First-principles data

the gas-phase reaction Ti(MeCp)Br3 → Ti(MeCp)Br2 + Br / r2SCAN-D4//PBE0-D3(BJ) / bond dissociation enthalpy at 298 K 312.2 kJ/mol
gas-phase reaction GaHEt2 → GaEt2 + H / ωB97M(2)//PBE0-D3(BJ) (remark: not checked against measurements) / bond dissociation enthalpy at 298 K 336.8 kJ/mol
gas-phase reaction WF6(PH3) → WF6 + PH3 / r2SCAN-D4//PBE0-D3(BJ) (remark: this method missed its lab check; a ligand is only loosely held) / bond dissociation enthalpy at 298 K 0.6 kJ/mol
gas-phase reaction SbCl3(NMe3) → SbCl3 + NMe3 / ωB97M-V//PBE0-D3(BJ) (remark: not checked against measurements) / bond dissociation enthalpy at 298 K 59.3 kJ/mol / Gibbs energy of reaction at 298 K and 1 bar 13 kJ/mol / Gibbs energy of reaction at 500 K and 1 bar -21 kJ/mol / Gibbs energy of reaction at 700 K and 1 bar -54 kJ/mol
gas-phase reaction In(MeCp)3 → In(MeCp)2 + MeCp / PBE0-D3(BJ) (remark: not checked against measurements; a species has a lower, rearranged form) / bond dissociation enthalpy at 298 K 193.7 kJ/mol / reaction entropy at 298 K and 1 bar 218 J/(mol K)
gas-phase reaction Zr(NMe2)(OH)3 → Zr(OH)3 + NMe2 / ωB97M(2)//PBE0-D3(BJ) (remark: not checked against measurements) / bond dissociation enthalpy at 298 K 356.7 kJ/mol
the gas-phase reaction ZnHPh → ZnH + Ph / ωB97M(2)//PBE0-D3(BJ) (remark: not checked against measurements) / bond dissociation enthalpy at 298 K 354.3 kJ/mol
the gas-phase reaction GeH3(CF3) → GeH2(CF3) + H / ωB97M(2)//PBE0-D3(BJ) / bond dissociation enthalpy at 298 K 360.2 kJ/mol
gas-phase reaction SiHMe(OEt)2 → SiH(OEt)2 + Me / r2SCAN-D4//PBE0-D3(BJ) / bond dissociation enthalpy at 298 K 366.7 kJ/mol
gas-phase reaction Ta(NEt)(OiPr)3 → Ta(NEt)(OiPr)2 + OiPr / ωB97M(2)//PBE0-D3(BJ) (remark: not checked against measurements) / bond dissociation enthalpy at 298 K 489.7 kJ/mol
the gas-phase reaction SiCl3 → SiCl2 + Cl / r2SCAN-D4//PBE0-D3(BJ) / bond dissociation enthalpy at 298 K 307.1 kJ/mol
gas-phase reaction WI3 → WI2 + I / ωB97M(2)//PBE0-D3(BJ) / bond dissociation enthalpy at 298 K 299.6 kJ/mol
gas-phase reaction Mg(triaz)2 → Mg(triaz) + triaz, triaz: 1,3-diisopropyltriazenido / r2SCAN-D4//PBE0-D3(BJ) (remark: not checked against measurements) / bond dissociation enthalpy at 298 K 393.1 kJ/mol
gas-phase reaction ZnMe(OEt) → ZnMe + OEt / r2SCAN-D4//PBE0-D3(BJ) (remark: not checked against measurements) / bond dissociation enthalpy at 298 K 344.4 kJ/mol
gas-phase reaction Sr(EtCp)2 → Sr(EtCp) + EtCp / ωB97M(2)//PBE0-D3(BJ) (remark: not checked against measurements) / bond dissociation enthalpy at 298 K 368.1 kJ/mol
gas-phase reaction TaF5(NHMe2) → TaF5 + HNMe2 / ωB97M(2)//PBE0-D3(BJ) (remark: not checked against measurements) / bond dissociation enthalpy at 298 K 152.7 kJ/mol
gas-phase reaction Ni(PF3)4 → Ni(PF3)3 + PF3 / ωB97M(2)//PBE0-D3(BJ) (remark: this method missed its lab check) / bond dissociation enthalpy at 298 K 187.9 kJ/mol
gas-phase reaction InH2Cl → InHCl + H / r2SCAN-D4//PBE0-D3(BJ) (remark: not checked against measurements) / bond dissociation enthalpy at 298 K 277.0 kJ/mol
gas-phase reaction LaCl3(CO) → LaCl3 + CO / ωB97M-V//PBE0-D3(BJ) (remark: not checked against measurements) / bond dissociation enthalpy at 298 K 42.8 kJ/mol / Gibbs energy of reaction at 298 K and 1 bar 3 kJ/mol / Gibbs energy of reaction at 500 K and 1 bar -25 kJ/mol / Gibbs energy of reaction at 700 K and 1 bar -53 kJ/mol
gas-phase reaction MnCp(CO)3 → MnCp(CO)2 + CO / r2SCAN-D4//PBE0-D3(BJ) (remark: this method missed its lab check; a ground state's spin is unsure) / bond dissociation enthalpy at 298 K 238.9 kJ/mol
gas-phase reaction ScCl2(OiPr) → ScCl2 + OiPr / CCSD(T)//PBE0-D3(BJ) (remark: not checked against measurements) / bond dissociation enthalpy at 298 K 514.1 kJ/mol
gas-phase reaction BiH2(NEt2) → BiH2 + NEt2 / PBE0-D3(BJ) (remark: not checked against measurements) / bond dissociation enthalpy at 298 K 148.6 kJ/mol / reaction entropy at 298 K and 1 bar 172 J/(mol K)
gas-phase reaction SiCl3(Me-amd) → SiCl2(Me-amd) + Cl, Me-amd: N,N'-dimethylacetamidinato / PBE0-D3(BJ) / bond dissociation enthalpy at 298 K 439.8 kJ/mol / reaction entropy at 298 K and 1 bar 155 J/(mol K)
gas-phase reaction Ti(OMe)4(AsH3) → Ti(OMe)4 + AsH3 / CCSD(T)//PBE0-D3(BJ) (remark: not checked against measurements; a ligand is only loosely held) / bond dissociation enthalpy at 298 K 12.5 kJ/mol
the gas-phase reaction SbCl → Sb + Cl / ωB97M(2)//PBE0-D3(BJ) / bond dissociation enthalpy at 298 K 300.1 kJ/mol
gas-phase reaction In(NMe2) → In + NMe2 / ωB97M-V//PBE0-D3(BJ) (remark: not checked against measurements; spin-orbit coupling is treated only roughly) / bond dissociation enthalpy at 298 K 236.3 kJ/mol / Gibbs energy of reaction at 298 K and 1 bar 198 kJ/mol / Gibbs energy of reaction at 500 K and 1 bar 172 kJ/mol / Gibbs energy of reaction at 700 K and 1 bar 147 kJ/mol
gas-phase reaction IrF6 → IrF5 + F / PBE0-D3(BJ) (remark: not checked against measurements) / bond dissociation enthalpy at 298 K 306.8 kJ/mol / reaction entropy at 298 K and 1 bar 175 J/(mol K)
gas-phase reaction Rh(allyl)(CO)2 → Rh(allyl)(CO) + CO / ωB97M(2)//PBE0-D3(BJ) (remark: not checked against measurements) / bond dissociation enthalpy at 298 K 194.1 kJ/mol
gas-phase reaction AlH3(NMe3) → AlH2(NMe3) + H / ωB97M(2)//PBE0-D3(BJ) (remark: not checked against measurements) / bond dissociation enthalpy at 298 K 373.2 kJ/mol
the gas-phase reaction MoO2(NEtMe)2 → MoO2(NEtMe) + NEtMe / ωB97M(2)//PBE0-D3(BJ) (remark: not checked against measurements) / bond dissociation enthalpy at 298 K 330.1 kJ/mol
the gas-phase reaction ZrCl3Br → ZrCl2Br + Cl / ωB97M(2)//PBE0-D3(BJ) (remark: not checked against measurements) / bond dissociation enthalpy at 298 K 472.4 kJ/mol
gas-phase reaction NbBr3 → NbBr2 + Br / ωB97M(2)//PBE0-D3(BJ) (remark: not checked against measurements) / bond dissociation enthalpy at 298 K 353.0 kJ/mol